Calculated properties

According to r²SCAN+rVV10, a neutral Zr interstitial in Zr2Sn2S7Se in Pm (24-atom cell, from the pure elements) (remark: doubtful: it includes the strain energy of another functional's geometry) has an E_form of -3.4 eV. According to SOGGA, the point defect I_Te in Ni2Y5Te in Fmmm (1/4 substitution) has a substitution energy E_sub of 1.0 eV. According to HSE06, the (001) surface of Zr2CuSi4 in Cmcm (5.5 Å film) has a calculated energy gap of 0.0 eV. At the HSE06 level, the point defect Ga_Al^0 (site 1 of 3) in Al4Ga3ZnSr2 in P-4m2 (calculated in a cell of 40 atoms) shows a density of electronic states g(E) within roughly 0.4 eV on either side of the Fermi level of 0.197 states/eV per atom. At the BEEF-vdW level, the point defect V_Ru^0 in Co3Ru in P-6m2 (calculated in a cell of 36 atoms) (remark: doubtful) shows a total spin moment per cell of 40.75 μB. At the PBEsol level, a (110) film of Rh5Ni (about 8 Å thick ({100} on the underlying cubic axes)) shows a density of electronic states g(E) within roughly 0.2 eV on either side of the Fermi level of 2.041 states/eV per atom. At the r²SCAN level, a neutral Al vacancy in Au4Ag3Al in P4/mmm (32-atom cell) shows an average nearest-neighbor outward relaxation at the defect site of -0.050 Å and a maximum displacement of a host atom from its unrelaxed position of 0.079 Å. According to SCAN+rVV10, the point defect Y_Zr in RuZrI6 in P31m (1/6 substitution) (remark: doubtful: it includes the strain energy of another functional's geometry) has a substitution energy E_sub of -0.6 eV.